Q: What does r²SCAN on r²SCAN+rVV10 geometries give for a surface Y atom (bonded to 5 O, and to O of the adsorbate; 1.3 Å below the adsorbate-free surface's top heavy atom) beside the adsorbed product of the step OH* + CF3COOH → O2CCF3* + H2O on hydroxylated (111) surface of bixbyite-type Y2O3 with a bridging OH coverage of 3.1 nm⁻² (at a coverage of 0.52/nm²) (remark: the product may have lower forms)?
A: The ground-state QTAIM charge of Y is 2.22 e and the Bader charge on Y in the core-hole state, including the charge of the hole is 2.54 e.